Computed values

GaHf3N2 [P-6m2] / r2SCAN / E_form -1.4 eV per atom
MoPt2Si3 [Pmc21] / r2SCAN / E_form -0.6 eV per atom
AlIn₂PS₃ [Cm] / HSE06 / calculated direct band gap 2.03 eV / calculated SOC-corrected band gap 1.84 eV
chalcopyrite-type CuN₂P / HSE06 / calculated bandgap energy 3.3 eV
O₂Rb₂Sn [P-1] / an optimally tuned hybrid with spin-orbit coupling / calculated bandgap energy 3.3 eV
AsCu₃Te₄ [I-42m] / r2SCAN+rVV10 / E_form 0.0 eV per atom
sulvanite copper niobium sulfide / a learned potential, Reuss's bound at 300 K, on a structure that the potential relaxed and DFT didn't / bulk modulus in the Reuss approximation at 300 K computed with a machine-learned force field 39.2 GPa
AlAsO4 [I-4] / r2SCAN+rVV10 / magnetic moment 0.0 μB/atom
Ni₄Pd [I4/mmm] / r2SCAN / maximum local moment m_max 0.83 μB / magnetic polarization J 0.66 T / modulus of the electron spin polarization P(EF) 77 % / energy change from FM to the most stable non-FM ordering 12 meV per magnetic atom
N₄Ti₃W [Pm-3m] / r2SCAN / E_form -1.4 eV per atom
AsS2 [P21], (010) surface / r2SCAN+rVV10 / surface energy γ 0.2 J/m²
Mn₆Ni₁₆P₇ [Fm-3m] / r2SCAN / bulk modulus K 196 GPa
Ga₂Y [P6/mmm], (10-11) slab / r2SCAN / workfunction 4.1 eV
BaGeSe₃ [Cmce] / HSE06 / calculated bandgap energy 1.7 eV
Rb2AsCl5 [P21/c] / r2SCAN+rVV10 / G 7 GPa / Young's modulus E 19 GPa
CaMn₂O₆Sn [R3] / r2SCAN+U / mass density 5.21 g cm⁻³ / E_hull (compound itself excluded from the hull) 58 meV per atom
Al₆LaNi [P4/mmm] / r2SCAN / bulk modulus K 91 GPa
sodium orthotellurate (Na₆TeO₆) [R-3] / r2SCAN / E_form -1.7 eV per atom
delta′-dititanium nitride / PBEsol+DMFT at 600 K / proportion of states on the magnetic ions at the poorer edge of the DMFT band gap, defined as 0 if the gap is absent or set by a broad band 0.00 %
NNi₂Zr₆ [C2/m] / the RPA on the bulk modulus (on r2SCAN's orbitals) / B0 (RPA) 134 GPa
CoCs₂Se₂ [Ibam] / PBEsol+DMFT at 600 K with a fixed double counting / proportion of states on the magnetic ions at the poorer edge of the DMFT band gap, defined as 0 if the gap is absent or set by a broad band 48 %
Li₂S₄SiSr [I-42m] / diffusion Monte Carlo on cohesion (with LDA's fixed nodes) / DMC cohesive energy 4.24 eV per atom
Li₃Ni₈Tm [R3m] / r2SCAN / G 64 GPa / Young's modulus E 164 GPa
AlCuDy [P-62m] / r2SCAN / E_form -0.5 eV per atom